Calculated properties

Task: estimate the HSE06 hybrid DFT result for Ga on Ge's site next to Ga on Ge's site in rutile GeO2 (space group P42/mnm).
Answer: transition level above valence band (0/-1) 0.29 eV, transition level below conduction band (0/-1) 3.45 eV, transition level above valence band (-1/-2) 0.79 eV and transition level below conduction band (-1/-2) 2.95 eV

Task: estimate the r2SCAN meta-GGA result for Mn6N(001) (space group C2/m) (outermost layer half a layer of N, subsurface 3 Mn).
Answer: work function 4.67 eV

Task: estimate the r2SCAN meta-GGA result for a (001) slab of stoiberite (Cu5V2O10) (outermost layer Cu, subsurface 2 O, CuO and CuVO).
Answer: calculated gap at face 0.76 eV

Task: estimate the HSE06 hybrid DFT result for a (10-11) slab of nowackiite (Cu6Zn3As4S12) (outermost layer AsS, subsurface As, from the bulk band edges).
Answer: electron affinity 4.53 eV

Task: estimate the r2SCAN with HSE06 band edges result for an interstitial H atom (H_i) in ordered BeGeAs1.5P0.5 (space group C2) (at the chemical potential limit most favorable to the defect).
Answer: formation energy with Fermi level at valence band top (charge +1) 1.33 eV and formation energy with Fermi level at valence band top (charge -1) 3.19 eV

Task: estimate the r2SCAN+rVV10 result for CuGa4AlTe8(101) (space group P-42m) (outermost layer 2 Te, subsurface 2 Ga).
Answer: surface energy 0.53 J/m2

Q: What does r2SCAN with HSE06 band edges give for F on O's site in CaP2O6 (space group Cc) (site 4a at 0.16 0.22 0.65)?
A: The transition level above valence band (+1/-1) is 4.44 eV and the transition level below conduction band (+1/-1) is 3.26 eV.

Task: estimate the r2SCAN meta-GGA result for In2BP3O12 (space group P63/m).
Answer: formation energy -2.32 eV/atom